Computed values

* hexagonal perovskite Nb4Ba5O15: an optimally tuned hybrid (PBE-based) tuned share of exact exchange at short range 23.2 %, spread of the Wannier function that it's tuned on 1.45 Å²
* orthorhombic ZnGeN2: an optimally tuned hybrid (PBE-based) tuned share of exact exchange at short range 22.3 %, spread of the Wannier function that it's tuned on 1.44 Å²
* spinel In2ZnO4 (space group Fd-3m, no. 227): an optimally tuned hybrid (PBE-based) tuned share of exact exchange at short range 23.2 %, spread of the Wannier function that it's tuned on 1.41 Å²
* monoclinic NbAlO4: an optimally tuned hybrid (PBE-based) tuned share of exact exchange at short range 25.6 %, spread of the Wannier function that it's tuned on 1.05 Å²